Formula & Symmetry & Method & Remark & Excess enthalpy over a mechanical mixture of P21/m HfW$_{2}$Sn and P21/m HfTa$_{2}$Sn [meV atom⁻¹] \\
\hline
Hf2TaW3Sn2 & Cm & r2SCAN meta-GGA & doubtful: it includes the strain energy of another functional's geometry & -19.48 \\